Simulation summary

GeNi₆V [P4/mmm] / r2SCAN meta-GGA / modulus of elasticity in shear: 99 GPa / Young's modulus E: 260 GPa
LaNi2Ga3 [P6/mmm], (11-20) surface, no spin / r2SCAN meta-GGA / specific surface energy: 1.29 J m⁻²
Cr₂La₃N₆ [I4/mmm] / DFT (PBEsol) / modulus of elasticity in shear: 83 GPa / Young's modulus E: 216 GPa
NaLaScNbO6 [C2/m] / HSE06 hybrid DFT / volume: 12.7 A^3/atom
Ag8In8OTe15 [C2] / r2SCAN meta-GGA / formation energy from the elements: -0.39 eV/atom
Ag2CdSiTeS3 [Cm] / r2SCAN meta-GGA / formation energy from the elements: -0.46 eV/atom
AlB2-type scandium diboride, no spin / r2SCAN meta-GGA / ρ: 3.67 g/cc / E_coh per atom: 6.36 eV/atom / Fermi-level density of states: 0.283 per eV per atom [experiment: ScB2 (hexagonal, P6/mmm): density 3.67 g/cm³]
Ni₂Si₃Zr₂(010) surface [Cmcm] / the study of adsorption in HSE06 (starting from r2SCAN's structures) / HSE06 ΔE_ads(H): -0.03 eV / CO adsorption energy (HSE06): -1.214 eV / HSE06 adsorption energy of H relative to that of CO: 1.19 eV
B₈F₃₂Ga₇Mn [P1] / r2SCAN meta-GGA (remark: the magnetic order is undecided) / net magnetization: 0.12 Bohr magnetons per atom
Bi2AsTe [R-3m], (11-20) surface / r2SCAN+rVV10 / specific surface energy: 0.37 J m⁻²
GaIr₂O₆ [P4̄2₁m] / r2SCAN meta-GGA / maximum local magnetic moment: 0.30 μB / J_s: 0.00 T / absolute DOS spin polarization at E_F: 0.00 % / energetic preference for ferromagnetism over the lowest-lying alternative ordering: -5 meV per magnetic atom
Bi₄S₅Te(101) surface [C2/m] / r2SCAN+rVV10 / specific surface energy: 0.29 J m⁻²
La17LuSc6O36 [P1] / HSE06 hybrid DFT / calculated band gap E_g: 5.61 eV
AgAs₄Ho₄Pd₃(210) surface [Pm] / r2SCAN meta-GGA / energy of carbon adsorption with the regularized-restored SCAN (r²SCAN) functional: 3.172 eV / energy of adsorption of CH₃ (r²SCAN meta-GGA): 0.48 eV / difference in adsorption energy (C minus CH₃) at the r2SCAN level: 2.69 eV
NiRuS₄(101) surface [P2₁/c] / r2SCAN meta-GGA / specific surface energy: 1.07 J m⁻²
Br₂₄Cs₁₆Hg₇I₈Zn(221̄) surface [Cm] / r2SCAN meta-GGA / specific surface energy: 0.09 J m⁻²
Al₆N₁₃Zr₂₄ [Amm2], no spin / r2SCAN meta-GGA / formation energy from the elements: -1.28 eV/atom
HgAu2GeSeS3 [Cm] / r2SCAN meta-GGA / volume: 24.4 A^3/atom
rutile MgF2 [P42/mnm] / r2SCAN+rVV10 / modulus of elasticity in shear: 55 GPa / Young's modulus E: 141 GPa [experiment: shear modulus 53.9 GPa, Young's modulus 138 GPa (298 K)]
Ba₁₈CdO₅₄Sr₃₅ [P1] / r2SCAN meta-GGA / net magnetization: 0.00 Bohr magnetons per atom
Al₃Ba₂Si(110) surface [Pmm2] / r2SCAN meta-GGA / specific surface energy: 0.78 J m⁻²
BN₄Zr₅ [I4/m] / RPBE / H adsorption energy (RPBE): -0.20 eV
AlN₂Zr₄(0001) surface [P6₃/mmc] / r2SCAN meta-GGA / workfunction: 4.27 eV
CuGd₃O₆ [Ia3̄] / r2SCAN+rVV10 / modulus of elasticity in shear: 46 GPa / Young's modulus E: 125 GPa